Sr2Cu6Ge2P3 [I4/mmm] by r2SCAN meta-GGA => reflectance (450 nm) 38 %, reflectance (550 nm) 38 %, reflectance (633 nm) 36 %, reflectance (650 nm) 36 %
SmOCl [P4/nmm] by r2SCAN meta-GGA => quadrupole coupling size (Cl) 0.774 MHz, highest NQR line (Cl) 0.387 MHz